Calculated properties

| Formula | Symmetry | System | Method | Remark | Result |
|---|---|---|---|---|---|
| ZnMnS2 | No. 156 | (11-20) surface, 7.7 Å thick layer | r2SCAN | not the ground state | maximum atom-resolved spin moment 4.423 Bohr magnetons |
| Ga2AlAs3 | I-4m2 | neutral As vacancy (next to 4 Ga), under +1% of biaxial strain in the (001) plane, 30-atom cell, from the pure elements | PET-OMat-S (machine-learned potential) | - | ΔEf 3.05 eV |
| ordered In0.5Ga0.5N | No. 156 | neutral Li interstitial (Li_{i}), +1% biaxial strain in the (0001) plane of the ordered structure, 36-atom supercell, referenced to the pure elements | LDA | doubtful: it includes the strain energy of another functional's geometry | ΔEf 0.29 eV |
| VHf3Se8 | - | As substituting for Se (As_{Se}) (next to 3 Hf) in a sheet, 4.17% As doping | PBEsol | - | density of states within about 0.4 eV of the Fermi energy 0.378 states/eV per atom; electron spin polarization in an energy window around EF 54.32 %; total magnetic moment per cell 2.767 Bohr magnetons; maximum atom-resolved spin moment 1.065 Bohr magnetons |